DFT results

At the DFT-r2SCAN level, BaAuGa (space group #198) shows a real part of the relative permittivity at 633 nm of -0.81 and an imaginary dielectric function ε_2(633 nm) of 15.